geversite (platinum diantimonide) | DFT (LDA) | density of states within about 0.4 eV of the Fermi level 0.181 states/eV per atom
B2C4Li (Cmmm), neutral C on the B site (CB), cell size N_atoms = 28 | PBE+D3(BJ) | density of states within about 0.4 eV of the Fermi level 0.151 states/eV per atom
TiVO4 (titanium vanadium oxide) (I-4m2) | AM05 | density of states within about 0.4 eV of the Fermi level 0.450 states/eV per atom | spin polarisation near the Fermi level 82.43 % | largest spin moment on one atom 0.903 μB
HfNbGe2O8 (P422) | DFT-r2SCAN | density of states within about 0.4 eV of the Fermi level 0.186 states/eV per atom
intermetallic Ta2Co (I4/mcm), Co-site Fe (FeCo), 25% Fe-doped, under -1% (001) epitaxial strain | LAK | density of states within about 0.4 eV of the Fermi level 0.910 states/eV per atom
intermetallic MnInAl (Fmmm) | PW91 | density of states within about 0.4 eV of the Fermi level 0.624 states/eV per atom | spin polarisation near the Fermi level -20.06 % | largest spin moment on one atom 1.700 μB
Ba3ZrRu2O9 (barium zirconium ruthenium oxide) (P6_3/mmc) | PW91 | density of states within about 0.4 eV of the Fermi level 0.450 states/eV per atom
CaBe2Ge2-type Ni2P2Th | DFT (LDA) | density of states within about 0.4 eV of the Fermi level 0.427 states/eV per atom
face-centered cubic cobalt metal, substitutional Sn impurity (SnCo), site fraction 1/27 | DFT-r2SCAN | density of states within about 0.4 eV of the Fermi level 0.748 states/eV per atom | spin polarisation near the Fermi level -67.46 % | largest spin moment on one atom 1.986 μB
intermetallic La3Sn (Pm-3m) | PW91 | density of states within about 0.4 eV of the Fermi level 1.233 states/eV per atom
CoNiB (cobalt nickel boride) (Fmmm) | vdW-DF-cx | density of states within about 0.4 eV of the Fermi level 0.999 states/eV per atom | spin polarisation near the Fermi level -19.17 % | largest spin moment on one atom 0.637 μB
GeSi5W3 (Fmm2), Si-site As (AsSi) (next to 3 Ge, 2 Si and 5 W), site fraction 1/15 | DFT-PBE | density of states within about 0.4 eV of the Fermi level 0.178 states/eV per atom
TiCoAgAl (P4mm), Zr substituting for Ti, under -3.6% of biaxial strain in the (001) plane, 1 in 8 | DFT-PBEsol | density of states within about 0.4 eV of the Fermi level 0.747 states/eV per atom
La2Sb (I4/mmm), under +1.6% of biaxial strain in the (001) plane | DFT-PBEsol | density of states within about 0.4 eV of the Fermi level 1.196 states/eV per atom
NbW3SSe7 (P3m1), neutral W-on-Se antisite (site 7 of 7), 36-atom cell | GFN1-xTB (tight binding) | density of states within about 0.4 eV of the Fermi level 0.312 states/eV per atom
1T-VS2 (P-3m1), Te substituting for S, 1 in 18 | r2SCAN+D3(BJ) | density of states within about 0.4 eV of the Fermi level 0.612 states/eV per atom